{"compound": "V₂MoCr", "space_group": "Fm-3m", "system": "-0.75% [110] uniaxial strain", "method": "HISS", "remark": "without LO-TO splitting", "highest optical phonon frequency at Γ [cm^-1]": 339}
{"compound": "RuNiCu", "space_group": "P3m1", "method": "PBEsol+SOC", "density of electronic states g(E) within roughly 0.2 eV on either side of the Fermi level [states/eV per atom]": 1.121}